Calculated properties

LiNa₂AgO₂ [C2/c] / PBE / Ag–neighbour distance averaged over the 2 closest atoms: 2.042 angstrom / Na–neighbour distance averaged over the 2 closest atoms: 2.256 angstrom
CuAgO [Cmme] / PBE / Ag–neighbour distance averaged over the 2 closest atoms: 2.146 angstrom